First-principles data

Calculations on DyNiIn$_2$ (space group Cmcm, #63) with r2SCAN meta-GGA yield a plasma frequency along the a axis of 4.4 eV, a Drude plasma frequency along b of 3.6 eV and a ħω_p,c of 3.1 eV.